reaction tmeda* → CH3N(CH3)CH2CHN(CH3)CH3* + H* on Al-terminated NiAl(100), tmeda: tetramethylethylenediamine
functional: RPBE//rev-vdW-DF2
intrinsic activation energy of the surface step, from the adsorbed reactant: 1.40 eV
E_a,app (from the gas-phase reactant): 1.23 eV

am-In2O3, metal with a share of the trapped electrons at an O vacancy holding one H (charge -1; with two electrons trapped on metals)
functional: r2SCAN ΔSCF
remark: not checked against measurements; a learned potential made the glass; without the cell's charged background, about 0.2 eV higher per unit of positive charge; most sites may ionize in a larger cell; some sites aren't minima in HSE06; some sites include a lasting rearrangement of the glass; most sites are probably less stable than at charge +1
mean In 3d core-level binding-energy shift over 17 In sites (relative to the In mean in the defect-free film): -0.31 eV
In 3d BE shift vs. the defect-free film's In mean (lowest of 17 In sites): -0.73 eV
shift in In 3d core-electron binding energy (ΔCEBE) from the In average of the film without defects, maximum of 17 indium sites: 0.10 eV
mean In 3d binding energy of the 3 sites bound to 3 O minus that of all In atoms in the defect-free film: -0.39 eV
mean In 3d binding energy of the 8 sites bound to 4 O minus that of all In atoms in the defect-free film: -0.36 eV
mean In 3d binding energy of the 5 sites bound to 5 O minus that of all In atoms in the defect-free film: -0.22 eV

Cu-for-W substitution at the CSL interface of tetragonal WSi2(110) and TiN(111) (N-terminated), solute coverage 1 atom per 0.71 nm², 4:9 coincidence cell, 0.2° rotation, TiN strained 1.2% and 0.4%
functional: RPBE
remark: the same calculation in r2SCAN missed its lab check; an idealized interface, with no sites tried inside the TiN; the fracture surfaces are metastable
Rice-Wang change in cleavage work per impurity atom (negative when embrittling), impurity left on the TiN side of the cleaved interface: -1.15 eV

4H-SiC (P63mc), Mg on Si's site next to Mg on Si's site, 4H polytype, charge 0, spin 2, on the hexagonal site of Si and the quasi-cubic site of Si, about C1 symmetry, nucleus: Si with 4 C at 1.82 to 1.89 Å, 1.82 Å from the atom with the most spin
functional: DD-PBE0 on HSE06 geometries
remark: a state with opposed spins is lower; the ground state is unsure
N↑ − N↓ in the atom's Voronoi cell: 0.015 electrons

anatase TiO2 with 1 Zn for Ti and 2 Sb for Ti in 16 formula units, lowest arrangement found, stress-free, space group C2
functional: HSE06 on r2SCAN+rVV10 geometries
remark: not checked against measurements
theoretical energy gap: 3.81 eV

ordered AlSb0.75As0.25 (P-43m), gold-on-aluminum substitution (AuAl), ordered alloy, under the most favorable growth conditions for the defect, Δμ_Au = -0.42 eV and Δμ_Al = -0.48 eV relative to the elemental phases
functional: r2SCAN+rVV10 with HSE06 band edges
remark: the defect may not keep this charge in a larger cell; not checked against measurements
formation energy in the +2 charge state with the Fermi level at the valence band maximum: 2.38 eV

α-Al2O3 (R-3c), vanadium (V, which isn't a vacancy) on Al's site, net spin 2 μB at charge 0 and 3 μB at charge -1
functional: HSE06 + one-dimensional multiphonon theory
remark: such values missed their lab check badly, and real capture can be far faster
electron trapping cross-section at 300 K, direct multiphonon mechanism, trap charge 0 before capture: 1.1e-20 cm²
electron trapping cross-section at 150 K, direct multiphonon mechanism, trap charge 0 before capture: 1.1e-20 cm²
electron trapping cross-section at 450 K, direct multiphonon mechanism, trap charge 0 before capture: 1.9e-20 cm²
direct multiphonon electron capture coefficient at 300 K for the defect in charge state 0: 2e-13 cm³/s
apparent activation energy for thermally activated electron capture, from σ_n(T) near 300 K, capture at charge 0: 0.02 eV

reaction Si2H6* → 2 SiH3* on Si-terminated MnP-type RhSi(011) (axes b < a < c) precovered with 4.4 CH2CHCH2 per nm², in-plane cell area 1.58 nm²
functional: RPBE//rev-vdW-DF2
remark: not checked against measurements; an adsorbed state may be short-lived
reaction energy E_rxn, non-interacting separate adsorbates: 0.25 eV

CoSi (P213), helium diffusing interstitially
functional: r²SCAN
remark: not checked against measurements
activation barrier for 3D migration neglecting zero-point vibrational energy: 0.27 eV
E_m (3D diffusion, with ZPE): 0.25 eV

(001) surface of monoclinic HfO2, hydroxylated with 7.6 bridging OH per nm², reaction O-H* + O-Ti(OiPr)3* → (O)2Ti(OiPr)2* + iPrOH (later ligand exchange; following O-H* + Ti(OiPr)4 → O-Ti(OiPr)3* + iPrOH; the grafted Ti is bonded to two O and one OH of the surface), in-plane supercell area of 1.06 nm²
functional: r2SCAN+rVV10
remark: not checked against measurements
energy of reaction including desorption of the gaseous product: 1.72 eV
ΔE_r (to separated products, best site found): 1.11 eV
reaction energy with the products still adsorbed: 0.24 eV
gaseous product desorption energy: 1.48 eV

monoclinic Ga2O3, calcium–iron complex (CaGa–FeGa), energetically preferred configuration in each charge state
functional: r²SCAN
remark: the supercell may bias an open shell's anisotropy; not checked against measurements
change in formation energy per unit tensile biaxial strain in the (001) plane for charge state -1 with the Fermi level at the valence band maximum: -249 meV/%
∂E_form/∂ε for [100] uniaxial loading with free lateral relaxation, tensile strain positive, charge -1, Fermi energy at the VBM: -60 meV/%

c-Si, zinc–nickel complex (Zn(Si)–Ni(i)), charge -1, spin 1/2, about Cs symmetry, nucleus: Si with 4 Si at 2.36 Å, 5.88 Å from the atom with the most spin, mean of 2 alike
functional: r2SCAN on HSE06 geometries
N↑ − N↓ in the atom's Voronoi cell: 0.021 electrons

Ca/Zr co-substituted GaN in the layered hexagonal phase, kept flat, with cation-site fractions of 8.33% and 8.33%, respectively, Ga40Ca4Zr4N48 SQS supercell, one configuration, coherent with wurtzite (0001) at 0% biaxial strain
functional: r2SCAN+rVV10
remark: the same calculation in HSE06 missed its lab check
theoretical energy gap (counting any defect levels): 1.94 eV

c-BN, interstitial titanium (Ti(i)), charge-neutral
functional: HSE
remark: from a small supercell, whose images affect the defect strongly
Ti–B distance to the 3 nearest B neighbors: 1.88 Å
force constant k of the Ti–B stretch (3 nearest B atoms): 21.0 eV/Å²
d(Ti–B) for the 4th nearest B atom: 1.89 Å
Ti–B stretching force constant for the 4th nearest B atom: 27.1 eV/Å²
Ti–N distance to the 3 nearest N neighbors: 1.91 Å
force constant k of the Ti–N stretch (3 nearest N atoms): 17.8 eV/Å²

Ni3Si (Pm-3m), ordered fcc (L1_2), tensile axis ∥ [111], σ_ij = 0 except for the axial component
functional: r²SCAN
separation of the nickel–silicon neighbours most extended by the load at 0% applied tensile strain: 2.448 Å
separation of the nickel–silicon neighbours most extended by the load at 1% applied tensile strain: 2.463 Å
separation of the nickel–silicon neighbours most extended by the load at 2.5% applied tensile strain: 2.485 Å
separation of the nickel–silicon neighbours most extended by the load at 5% applied tensile strain: 2.523 Å
separation of the nickel–silicon neighbours most extended by the load at 7.5% applied tensile strain: 2.561 Å

O vacancy with 2 N in place of 2 O beside it near the interface of orthorhombic Hf0.5Zr0.5O2(100) on amorphous SiO2, 0.3 Å from interface 1, on the orthorhombic Hf0.5Zr0.5O2 side
functional: HISS
remark: one site in one model; a metastable level in HSE06; a nearby site is lower; a lower state of another sort isn't counted; includes a wider rearrangement of the stack; the same calculation in HSE06 missed its lab check
ε(+4/+3) − E_VBM (orthorhombic Hf0.5Zr0.5O2): 1.30 eV